Calculated properties

Calculations on Ti2CrRh [P4/mmm] with r2SCAN meta-GGA yield a density ρ of 7.25 g/cm^3, an energy relative to competing phases of 30 meV per atom, a cohesive energy (E_coh) of 5.04 eV atom⁻¹ and a total DOS at the Fermi energy of 0.49 per eV per atom.
With r2SCAN+rVV10, we obtain for intermetallic Fe4Co5 [I4/mmm] a density ρ of 8.50 g/cm^3, an energy relative to competing phases of -2 meV per atom, a cohesive energy (E_coh) of 5.16 eV atom⁻¹ and a total DOS at the Fermi energy of 0.33 per eV per atom.
With r2SCAN+rVV10, we obtain for Ca4NF5 [P2/m] a density ρ of 3.18 g/cm^3, an energy relative to competing phases of 49 meV per atom and a cohesive energy (E_coh) of 5.26 eV atom⁻¹.
With r2SCAN meta-GGA, we obtain for Fe2Co21B6 (iron cobalt boride) [Fm-3m] a density ρ of 8.35 g/cm^3, an energy relative to competing phases of 39 meV per atom, a cohesive energy (E_coh) of 5.14 eV atom⁻¹ and a total DOS at the Fermi energy of 0.93 per eV per atom.
With r2SCAN meta-GGA, we obtain for Ca8Mn3N8 (calcium manganese nitride) [C2/m] a density ρ of 3.25 g/cm^3, an energy relative to competing phases of 39 meV per atom, a cohesive energy (E_coh) of 4.39 eV atom⁻¹ and a total DOS at the Fermi energy of 0.26 per eV per atom.
With r2SCAN meta-GGA, we obtain for Zn3InGaO6 (zinc indium gallium oxide) [R3m] a density ρ of 6.13 g/cm^3, an energy relative to competing phases of 14 meV per atom and a cohesive energy (E_coh) of 4.22 eV atom⁻¹.
With GGA-PBEsol, we obtain for V3GeN [Cmcm] a density ρ of 6.90 g/cm^3, an energy relative to competing phases of 6 meV per atom and a total DOS at the Fermi energy of 0.80 per eV per atom.
Calculations on Er2(SeO3)3 [P-1] with r2SCAN meta-GGA yield a density ρ of 5.70 g/cm^3 and an energy relative to competing phases of -172 meV per atom.
With r2SCAN+rVV10, we obtain for LaIn3S6 (lanthanum indium sulfide) [P2_1/m] a density ρ of 5.03 g/cm^3, an energy relative to competing phases of 17 meV per atom and a cohesive energy (E_coh) of 4.27 eV atom⁻¹. In the lab, LaIn3S6 (orthorhombic, Pbam) shows a density of 4.1 g/cm³ (directly measured density).
With r2SCAN meta-GGA, we obtain for LiBiSi2O6 [C2/c] a density ρ of 4.74 g/cm^3, an energy relative to competing phases of 67 meV per atom and a cohesive energy (E_coh) of 5.47 eV atom⁻¹.
With r2SCAN meta-GGA, we obtain for intermetallic Fe7Ga3 [C2/m] a density ρ of 8.07 g/cm^3, an energy relative to competing phases of 18 meV per atom, a cohesive energy (E_coh) of 4.22 eV atom⁻¹ and a total DOS at the Fermi energy of 0.42 per eV per atom.
Calculations on CaCu3Se3 (calcium copper selenide) [R-3] with r2SCAN meta-GGA yield a density ρ of 5.48 g/cm^3, an energy relative to competing phases of 47 meV per atom, a cohesive energy (E_coh) of 3.80 eV atom⁻¹ and a total DOS at the Fermi energy of 0.58 per eV per atom.
With r2SCAN meta-GGA, we obtain for alpha-Co2Si (nonmagnetic calculation) a density ρ of 7.88 g/cm^3, a cohesive energy (E_coh) of 4.98 eV atom⁻¹ and a total DOS at the Fermi energy of 0.912 per eV per atom. As measured, Co2Si (α (orthorhombic), Pnma) has a density of 7.42 g/cm³.
With r2SCAN meta-GGA, we obtain for MgRuB (magnesium ruthenium boride) [Fddd] a density ρ of 5.79 g/cm^3, an energy relative to competing phases of 21 meV per atom, a cohesive energy (E_coh) of 5.01 eV atom⁻¹ and a total DOS at the Fermi energy of 0.22 per eV per atom.
With r2SCAN+rVV10, we obtain for MgSiSb2 [I-42d] a density ρ of 4.11 g/cm^3, an energy relative to competing phases of 111 meV per atom and a cohesive energy (E_coh) of 3.15 eV atom⁻¹.
Calculations on Sr2DyTaO6 (strontium dysprosium tantalum oxide) [P2_1/c] with HSE06 hybrid DFT yield a density ρ of 7.26 g/cm^3 and an energy relative to competing phases of -33 meV per atom.
With r2SCAN+rVV10, we obtain for K2PtC2 [P-3m1] a density ρ of 4.26 g/cm^3, an energy relative to competing phases of -35 meV per atom and a cohesive energy (E_coh) of 4.82 eV atom⁻¹.
Calculations on rock salt LuTe [Fm-3m] with r2SCAN+rVV10 yield a density ρ of 9.35 g/cm^3, a cohesive energy (E_coh) of 4.81 eV atom⁻¹ and a total DOS at the Fermi energy of 0.528 per eV per atom.
With r2SCAN meta-GGA, we obtain for Ta3WC2 [P-3m1] a density ρ of 15.48 g/cm^3, an energy relative to competing phases of 61 meV per atom, a cohesive energy (E_coh) of 8.37 eV atom⁻¹ and a total DOS at the Fermi energy of 0.33 per eV per atom.
Calculations on Ti2GaGe2Si [Pmma] (nonmagnetic calculation) with r2SCAN meta-GGA yield a density ρ of 6.07 g/cm^3, a cohesive energy (E_coh) of 4.57 eV atom⁻¹ and a total DOS at the Fermi energy of 0.299 per eV per atom.
With r2SCAN meta-GGA, we obtain for Ba2AgScO4 (barium silver scandium oxide) [P4/mmm] a density ρ of 5.71 g/cm^3, an energy relative to competing phases of -12 meV per atom and a cohesive energy (E_coh) of 5.51 eV atom⁻¹.
Calculations on Sc5Hf5Si6 (scandium hafnium silicide) [Amm2] with r2SCAN meta-GGA yield a density ρ of 7.17 g/cm^3, an energy relative to competing phases of 31 meV per atom, a cohesive energy (E_coh) of 5.78 eV atom⁻¹ and a total DOS at the Fermi energy of 0.36 per eV per atom.
Calculations on Cr15Ta16TeO88 [R3m] with r2SCAN+rVV10 yield a density ρ of 5.10 g/cm^3, an energy relative to competing phases of 12 meV per atom and a cohesive energy (E_coh) of 6.03 eV atom⁻¹.
Calculations on intermetallic LiZr31Ga16 [Fmm2] with r2SCAN meta-GGA yield a density ρ of 6.72 g/cm^3, an energy relative to competing phases of 33 meV per atom, a cohesive energy (E_coh) of 5.14 eV atom⁻¹ and a total DOS at the Fermi energy of 0.84 per eV per atom.
With r2SCAN meta-GGA, we obtain for Ti4O [Pm-3m] a density ρ of 4.83 g/cm^3, a cohesive energy (E_coh) of 5.50 eV atom⁻¹ and a total DOS at the Fermi energy of 0.691 per eV per atom.
With r2SCAN+rVV10, we obtain for La3RhBi [Pnma] a density ρ of 7.80 g/cm^3, an energy relative to competing phases of -11 meV per atom, a cohesive energy (E_coh) of 5.11 eV atom⁻¹ and a total DOS at the Fermi energy of 0.77 per eV per atom.
With r2SCAN meta-GGA, we obtain for Y12Zr12ON18 [C2/m] (no spin) a density ρ of 6.25 g/cm^3, a cohesive energy (E_coh) of 6.57 eV atom⁻¹ and a total DOS at the Fermi energy of 0.368 per eV per atom.
With r2SCAN meta-GGA, we obtain for Al2Se2S [Imm2] a density ρ of 3.32 g/cm^3, an energy relative to competing phases of 9 meV per atom and a cohesive energy (E_coh) of 4.12 eV atom⁻¹.
With r2SCAN+rVV10, we obtain for TlV2Te4 [C2/m] a density ρ of 6.66 g/cm^3, an energy relative to competing phases of 39 meV per atom, a cohesive energy (E_coh) of 3.63 eV atom⁻¹ and a total DOS at the Fermi energy of 0.41 per eV per atom.
With r2SCAN+rVV10, we obtain for KAgCO3 [Ibca] a density ρ of 4.12 g/cm^3, an energy relative to competing phases of -39 meV per atom and a cohesive energy (E_coh) of 4.83 eV atom⁻¹. In experiments on KAgCO3 (phase not stated), the density is 3.769 g/cm³.
Calculations on NiIn15Te8S16 [Cm] with HSEsol yield a density ρ of 4.46 g/cm^3 and an energy relative to competing phases of 70 meV per atom.
Calculations on ErZrN2 (erbium zirconium nitride) [R-3m] with r2SCAN meta-GGA yield a density ρ of 9.26 g/cm^3, an energy relative to competing phases of -5 meV per atom and a total DOS at the Fermi energy of 0.23 per eV per atom.